DFT results

1. ordered Sn<sub>0.25</sub>Ge<sub>0.125</sub>Si<sub>0.625</sub> (P1, no. 1): WC (remark: doubtful: it includes the strain energy of another functional's geometry) ΔE relative to the Amm2 configuration 5.453 meV per atom
2. PbHg<sub>3</sub>Te<sub>4</sub> (Pm, no. 6): HSE06 (remark: doubtful: it includes the strain energy of another functional's geometry) ΔE relative to the Amm2 configuration -0.028 meV per atom
3. InGa<sub>2</sub>BP<sub>4</sub> (P1, no. 1): PET-OMAD-S (machine-learned potential) ΔE relative to the Amm2 configuration -10.67 meV per atom
4. HfZr<sub>2</sub>Pt<sub>2</sub>NiAl<sub>3</sub> (Cm, no. 8): r2SCAN (remark: doubtful: the cells may differ in a second way, such as a distortion that only some of them made, so their differences needn't come from the stated change) ΔE relative to the Amm2 configuration -10.88 meV per atom